Hg1 Mn4 S8 in #2 by r2SCAN+rVV10 => largest spin moment within a sphere 3.45 μB
BaLa4Cu5O12 in P4/m by r2SCAN+U => largest spin moment within a sphere 0.58 μB
Fe2 P4 Sr1 in #139 by r2SCAN => largest spin moment within a sphere 0.60 μB
Co1 Ni1 Y2 in #11 by r2SCAN => largest spin moment within a sphere 1.35 μB
Mg2 O8 Ta2 Ti1 in #15 by r2SCAN+U => largest spin moment within a sphere 1.30 μB
Ni1 O6 Ti1 Tl2 in #12 by r2SCAN+U => largest spin moment within a sphere 1.69 μB
V6PtAu in Pm-3 by r2SCAN => largest spin moment within a sphere 0.88 μB
La2 Sn1 Zn1 in #11 by r2SCAN => largest spin moment within a sphere 0.24 μB